Simulation summary

Compound & Symmetry & System & Theory & Remark & Local spin population from Voronoi analysis [electrons] \\
\hline
diamond cubic Si & Fd-3m & zinc substitutional complexed with a germanium substitutional, charge 0, spin 1, about Cs symmetry, nucleus: Si with 4 Si at 2.36 to 2.37 Å, 7.73 Å from the atom with the most spin, mean of 2 alike & DD-PBE0 on HSE06 geometries & the ground state is unsure & 0.031 \\